monoclinic SnZnSbP(001) (space group Cc), outermost layer a half layer of SbP, subsurface ZnSn | r2SCAN+rVV10 | mean surface excess energy per unit area: 0.81 J m⁻² | unoccupied surface-state position below the conduction band edge: 0.30 eV | average tensile surface stress (τ11 + τ22)/2: 1.0 N/m
orthorhombic Ga2NiLa5(010) (space group Pbam), outermost layer La, subsurface LaNi and, on the other side, outermost layer Ga, subsurface La | r2SCAN | mean surface excess energy per unit area: 0.94 J m⁻² | average tensile surface stress (τ11 + τ22)/2: 1.2 N/m
orthorhombic BiSn3As4(010) (space group Cmmm), outermost layer Sn2As2, subsurface SnBiAs2 and, on the other side, outermost layer SnBiAs2, subsurface Sn2As2 | r2SCAN+rVV10 | mean surface excess energy per unit area: 0.55 J m⁻² | average tensile surface stress (τ11 + τ22)/2: 1.0 N/m
stannite copper cobalt tin selenide(110), outermost layer Se, subsurface 2 Cu and, on the other side, outermost layer CoSnSe2, subsurface Se | r2SCAN | mean surface excess energy per unit area: 0.52 J m⁻² | average tensile surface stress (τ11 + τ22)/2: 0.4 N/m
L21 InZrAu2(111), outermost layer In, subsurface Au and, on the other side, outermost layer Au, subsurface Zr | r2SCAN | mean surface excess energy per unit area: 1.04 J m⁻² | average tensile surface stress (τ11 + τ22)/2: 2.3 N/m
hexagonal VLaGe3(0001) (space group P63/mmc), outermost layer LaGe3, subsurface V and, on the other side, outermost layer V, subsurface LaGe3 | r2SCAN | mean surface excess energy per unit area: 1.29 J m⁻² | average tensile surface stress (τ11 + τ22)/2: -0.2 N/m
CaYAgZn (space group P4mm), (001) surface, ending in Ca over Zn and, on the other side, ending in Ag over Y | r2SCAN | mean surface excess energy per unit area: 0.97 J m⁻² | average tensile surface stress (τ11 + τ22)/2: 0.7 N/m
CuAlTeSe (space group I212121), (110) surface, ending in CuAlTe2 over CuAlSe2 and, on the other side, ending in CuAlSe2 over CuAlTe2 | r2SCAN | mean surface excess energy per unit area: 0.39 J m⁻² | average tensile surface stress (τ11 + τ22)/2: 0.4 N/m
LiLa2IrO6 (space group P21/c), (001) surface, ending in La2O2 over 2 O and, on the other side, ending in 2 O over LiIr | r2SCAN | mean surface excess energy per unit area: 1.45 J m⁻² | average tensile surface stress (τ11 + τ22)/2: 1.4 N/m
tetragonal Al8Fe4Hf(101) (space group I4/mmm), outermost layer HfFe2Al2, subsurface Al and, on the other side, outermost layer Al, subsurface Al and Fe2Al2 | r2SCAN | mean surface excess energy per unit area: 1.99 J m⁻² | average tensile surface stress (τ11 + τ22)/2: 0.8 N/m
monoclinic Ga3Ba3N5(001) (space group C2/c), outermost layer a half layer of Ba, subsurface N | r2SCAN (remark: The ionisation energy lies outside the usual range, so it may be wrong) | mean surface excess energy per unit area: 0.74 J m⁻² | unoccupied surface-state position below the conduction band edge: 1.33 eV | average tensile surface stress (τ11 + τ22)/2: 0.7 N/m
TiW (space group Amm2), (011) surface, ending in Ti over Ti and 2 W and, on the other side, ending in TiW over W | r2SCAN | mean surface excess energy per unit area: 2.74 J m⁻² | average tensile surface stress (τ11 + τ22)/2: 2.5 N/m
Fe2CuGe2 (space group Pmma), (001) surface, ending in Ge over Fe and, on the other side, ending in Ge over 2 Fe | r2SCAN | mean surface excess energy per unit area: 1.55 J m⁻² | average tensile surface stress (τ11 + τ22)/2: 0.5 N/m
orthorhombic Pd7Mn(010) (space group Cmmm), outermost layer 2 Pd, subsurface 2 Pd and MnPd and, on the other side, outermost layer 2 Pd, subsurface MnPd | r2SCAN | mean surface excess energy per unit area: 1.77 J m⁻² | average tensile surface stress (τ11 + τ22)/2: 1.3 N/m
cubic Cu3AsS4(111) (space group P-43m), outermost layer 4 S, subsurface Cu3As and, on the other side, outermost layer Cu3As, subsurface 4 S | r2SCAN | mean surface excess energy per unit area: 0.34 J m⁻² | average tensile surface stress (τ11 + τ22)/2: 0.6 N/m
tetragonal Rh5MnSc2B2(100) (space group P4/mbm), outermost layer MnRh, subsurface Rh and, on the other side, outermost layer Rh, subsurface B | r2SCAN | mean surface excess energy per unit area: 2.27 J m⁻² | average tensile surface stress (τ11 + τ22)/2: 1.8 N/m
Ni3Sn(PO4)4 (space group Pm), (001) surface, ending in O over P, O, 2 O, Ni, Ni, 2 O, O, P, O, O, P, O, 2 O and Sn and, on the other side, ending in O over P, O, 2 O and Ni | r2SCAN (remark: The electron affinity lies outside the usual range, so it may be wrong) | mean surface excess energy per unit area: 0.85 J m⁻² | average tensile surface stress (τ11 + τ22)/2: 0.7 N/m
tetragonal strontium magnesium tungstate(001), outermost layer Sr2O2, subsurface MgWO4 and, on the other side, outermost layer MgWO4, subsurface Sr2O2 | r2SCAN | mean surface excess energy per unit area: 1.33 J m⁻² | energy of occupied surface states above the valence band maximum: 0.83 eV | average tensile surface stress (τ11 + τ22)/2: 1.7 N/m
Ag2CdSiTeS3 (space group Cm), (110) surface, ending in half a plane of Te over Ag and, on the other side, ending in half a plane of Te over Cd | r2SCAN | mean surface excess energy per unit area: 0.42 J m⁻² | energy of occupied surface states above the valence band maximum: 0.30 eV | average tensile surface stress (τ11 + τ22)/2: 0.0 N/m
cubic Co3ScC(110) (space group Pm-3m), outermost layer ScCoC, subsurface 2 Co and, on the other side, outermost layer 2 Co, subsurface ScCoC | r2SCAN | mean surface excess energy per unit area: 2.49 J m⁻² | average tensile surface stress (τ11 + τ22)/2: 1.7 N/m
chalcopyrite AgAlSe2 (space group I-42d), (101) surface, ending in Se over Al and, on the other side, ending in Ag over Se | r2SCAN | mean surface excess energy per unit area: 0.41 J m⁻² | average tensile surface stress (τ11 + τ22)/2: 0.0 N/m
hexagonal Co5Y(10-10) (space group P6/mmm), outermost layer Co, subsurface 2 Co and, on the other side, outermost layer YCo, subsurface Co | r2SCAN | mean surface excess energy per unit area: 1.88 J m⁻² | average tensile surface stress (τ11 + τ22)/2: 1.3 N/m
hexagonal SnAgY(0001) (space group P63mc), outermost layer Ag, subsurface Sn and, on the other side, outermost layer Y, subsurface Sn | r2SCAN | mean surface excess energy per unit area: 1.36 J m⁻² | average tensile surface stress (τ11 + τ22)/2: 0.3 N/m
cubic zinc aluminum selenide(100) (space group Fd-3m), outermost layer a half layer of Zn, subsurface 2 Se | r2SCAN | mean surface excess energy per unit area: 0.48 J m⁻² | energy of occupied surface states above the valence band maximum: 0.65 eV | unoccupied surface-state position below the conduction band edge: 0.30 eV | average tensile surface stress (τ11 + τ22)/2: 0.6 N/m